Ge on Si's site near the interface of HfO2/SiO2 on Si(001) (0.2 Å deep in amorphous HfO₂ from its first interface with SiO₂, interface 2, site bonded to 4 O) was studied in r2SCAN (remark: one site in one model; shallow levels aren't counted), where its stable charge across the gap of Si equals 0.00 e.
Within HSE06, Si on Hf's site near the interface of HfO2 on Si(001) (defect 6.2 Å deep in amorphous HfO₂ from its interface (no. 1) with the top surface of (001)-oriented Si, at a site bound to 6 O) (remark: one site in one model; shallow levels aren't counted) is found to have a stable charge across the gap of Si of 0.00 e.
Within TASK, O_i in the interfacial region of SiO₂ on Si(110) (0.3 Å into the amorphous SiO2 from interface 1, bonded to 2 Si at charge 0) (remark: one site in one model; shallow levels aren't counted; the defect moves or rebonds away from this site) is found to have a stable charge across the gap of Si of 0.00 e.
Within HISS, an N dangling bond (backed by two Si) with S in place of the N near the interface of Si2N2O on Si(001) (3.2 Å into the amorphous Si2N2O from interface 2) (remark: one site in one model; shallow levels aren't counted) is found to have a stable charge across the gap of Si of 0.00 e.
Within TASK, Si on Al's site near the interface of Al2O3 on Si(001) (lower Si(001)/a-Al₂O₃ interface (interface 2), 7.1 Å into the a-Al₂O₃, site bonded to 5 O) (remark: one site in one model; shallow levels aren't counted; includes a wider rearrangement of the stack) is found to have a stable charge across the gap of Si of 1 e.
an O vacancy with added H and Cl near the interface of Si4O5N2 on Si(001) (distance from interface 1 into the amorphous Si₄O₅N₂: 0.3 Å) was studied in TASK (remark: one site in one model; shallow levels aren't counted; its depth differs with its charge), where its stable charge across the gap of Si equals 0.00 e.